Simulation summary

Formula, Space group, System, Method, Remark, Result
AlInCu, Ima2, -, HSE06, -, electronic density of states near the Fermi level (within about 0.4 eV) 0.286 states/eV per atom
HfZrBr4Cl2, C2, -, HSE03, -, calculated band gap 0.39 eV
Sc2SbTe(110) surface, No. 123, 14.5 Å thin film, PBEsol, -, specific surface energy 0.52 J/m²
PdCoO2 delafossite, -, "point defect Na_Pd, 1 of 7 replaced", r²SCAN, -, electronic density of states near the Fermi level (within about 0.4 eV) 0.231 states/eV per atom
TiTa3Co7Cu, No. 156, "point defect Fe_Co (next to 6 Co), 1 of 21 replaced", PBEsol, -, electronic density of states near the Fermi level (within about 0.4 eV) 1.313 states/eV per atom; spin polarization P close to the Fermi level -5.80 %; net spin magnetic moment per cell 7 μB; maximum spin magnetic moment on a single atom 1.498 μB
Cs2In2As2O, C2/m, "(010) surface, 6.5 Å film", AM05, -, electron affinity (EA) 2.57 eV
Ag2HgGeS2Se2, No. 42, -, PBEsol, -, cell volume per atom 24.1 Å³/atom
Pb3Sn3Se2Te4, Cm, "neutral Pb vacancy (site 1 of 3), 36-atom cell, from the pure elements", BEEF-vdW, doubtful: it includes the strain energy of another functional's geometry, formation energy E_f 1.12 eV